DFT results

formula, symmetry, theory, excess enthalpy over a mechanical mixture of P6̄m2 Nb₄B₂SnS and P6̄m2 Nb₄B₂SnSe [meV per atom]
ordered Nb₄B₂SnSe₀.₅S₀.₅, Imm2, r2SCAN, 3.607